Task: estimate the r²SCAN result for the (01$\bar{1}$5) facet of μ-Ta$_7$Fe$_6$.
Answer: work function 4.1 eV

Task: estimate the r²SCAN result for the (1 1 1) facet of Ge2 Ni1 [No. 225] (nonmagnetic calculation).
Answer: work function 4.5 eV

Q: What does r²SCAN give for the (0 2 1) facet of Os1 P1 Re1 Si2 [No. 60]?
A: The work function is 4.8 eV.

Q: What does r²SCAN give for the (1 0 0) facet of Pt2 Ta1 [No. 62]?
A: The work function is 4.9 eV.

Task: estimate the r²SCAN result for the (0001) facet of C2 Cd4 V3 [No. 166].
Answer: work function 4.2 eV

Task: estimate the r²SCAN result for the (0 0 1) facet of Ba1 Ir1 Zn2 [No. 63].
Answer: work function 3.5 eV

Q: What does r²SCAN give for the (1 1 0) facet of Ni3 Rh2 [No. 71]?
A: The work function is 4.9 eV.

Task: estimate the r²SCAN result for the (0 0 1) facet of La3 Mo2 N6 [No. 139].
Answer: work function 1.7 eV

Q: What does r²SCAN give for the (1 0 0) facet of La1 Ni1 P2 Pd1 [No. 129] (nonmagnetic calculation)?
A: The work function is 3.9 eV.

Q: What does r²SCAN give for the (1 0 $\bar{1}$) facet of La2 N3 Ti1 [No. 15]?
A: The work function is 2.2 eV.

Q: What does r²SCAN give for the (11$\bar{2}$4) facet of Ge4 W1 Zr1 [No. 181]?
A: The work function is 4.3 eV.

Q: What does r²SCAN give for the (10$\bar{1}$0) facet of Hf1 Re4 Y1 [No. 186]?
A: The work function is 3.5 eV.

Task: estimate the GGA-PBEsol result for the (1 1 0) facet of N1 Sr3 Te1 [No. 221].
Answer: work function 2.7 eV

Q: What does r²SCAN give for the (0 0 1) facet of Be2 Mo1 [No. 139]?
A: The work function is 3.6 eV.

Task: estimate the r²SCAN result for the (2 1 1) facet of La1 Pd3 Se4 [No. 223].
Answer: work function 4.9 eV

Q: What does r2SCAN+rVV10 give for the (2 1 1) facet of S6 Sc5 Se2 [No. 212]?
A: The work function is 6.4 eV.